Computed values

| crystal | case | method | remark | base-10 logarithm of the reaction probability per incident gas molecule at 300 °C, if not blocked by the layer |
|---|---|---|---|---|
| reaction Ru(tmm)(CO)3* → Ru(CO)3* + tmm* on Ru(0001) precovered with 7.5 H per nm² | 1.59 nm² cell, tmm: trimethylenemethane | harmonic transition-state theory on r2SCAN+rVV10//rev-vdW-DF2 | the same calculation in rev-vdW-DF2 missed its lab check on clean surfaces' barriers; DFT didn't follow the whole path; may be too fast, as any rise to the separated fragments isn't counted | 0.0 |
| scission of surface-bound (CH3)2NNH2 into surface-bound N(CH3)2 and NH2 on Ir(111) predosed with F to 11.6 atoms/nm² | supercell area of 1.03 nm² | harmonic transition-state theory on RPBE//rev-vdW-DF2 | any barrier to entering the layer is left out; may be too fast, as any rise to the separated fragments isn't counted | 0.0 |
| CH3CHCH2* dissociation to CH2CHCH2* + H* on CH3C/Rh(111) with 4.0 CH3C species/nm² | supercell area of 1.01 nm² | harmonic transition-state theory on r2SCAN+rVV10//rev-vdW-DF2 | the same calculation in rev-vdW-DF2 missed its lab check on clean surfaces' barriers; any barrier to entering the layer is left out; the slab's lower magnetic state isn't used | 0.0 |
| the reaction N2H4* → NH2NH* + H* on Mo(110) precovered with 1.7 (Cp) per nm² | 1.75 nm² cell | harmonic transition-state theory on rev-vdW-DF2 | this method missed its lab check on clean surfaces' barriers; any barrier to entering the layer is left out | 0.0 |